Calculations on trimethylgallium adsorbed on a full inhibitor layer of (dimethylamino)trimethylsilane (bound by SiMe3(NMe2) + H* → SiC3H9* + C2H7N; 2.8 per nm²), less one molecule per cell, on amorphous SiO2 with 4.1 OH per nm² (1.45 nm² cell, gas at 10 Pa) with transition-state theory on optB88-vdW//r2SCAN+rVV10 (remark: not checked against measurements; one patch of a glass that a learned potential made; the slab has a lower form; with estimated vibrations) yield a lg θ_eq for molecular adsorption at 250 °C, with no reactions considered of -8.4.
With transition-state theory on optB88-vdW//r2SCAN+rVV10, we obtain for Mo(CO)6 adsorbed on a full inhibitor layer of butanal (bound by butanal → C4H7O* + ½ H2; 5.6 per nm²) on clean TiN(100) (in-plane cell area 1.78 nm², pressure of the gas 10 Pa) (remark: not checked against measurements; with estimated vibrations) a lg θ_eq for molecular adsorption at 250 °C, with no reactions considered of -6.2.
Calculations on tricarbonyl(trimethylenemethane)ruthenium adsorbed on a full inhibitor layer of acetylacetone (enol) (bound by Hacac → C5H7O2* + ½ H2; 2.7 per nm²), less one molecule per cell, on clean (111) surface of copper (in-plane cell area 1.48 nm², pressure of the gas 10 Pa) with transition-state theory on rev-vdW-DF2//r2SCAN+rVV10 (remark: not checked against measurements; the inhibitors move aside, over an unknown barrier; with estimated vibrations) yield a lg θ_eq for molecular adsorption at 250 °C, with no reactions considered of -9.3.
With transition-state theory on HSE06-D3(BJ)//r2SCAN+rVV10, we obtain for HfCl4 adsorbed on a full inhibitor layer of aniline (bound by aniline → C6H6N* + H*; 2.7 per nm²), less one molecule per cell, on bare amorphous Al2O3 surface (in-plane cell area 1.11 nm², pressure of the gas 10 Pa) (remark: not checked against measurements; one patch of a glass that a learned potential made; with estimated vibrations) a lg θ_eq for molecular adsorption at 250 °C, with no reactions considered of 0.0.